{"compound": "NbW", "space_group": "R3", "method": "DFT-r2SCAN", "mean atomic volume [Å^3/atom]": 17.2}
{"compound": "SnPb3Se4", "space_group": "C2/m", "method": "r2SCAN+rVV10", "mean atomic volume [Å^3/atom]": 28.4}
{"compound": "Cs5CuO2Te", "space_group": "P4/mmm", "method": "DFT-PBEsol", "remark": "doubtful", "static εr": 11.8}
{"compound": "Zn4BeS5", "space_group": "R3m", "method": "DFT-PBEsol", "remark": "without LO-TO splitting", "highest-frequency Γ mode without LO–TO splitting [cm⁻¹]": 595}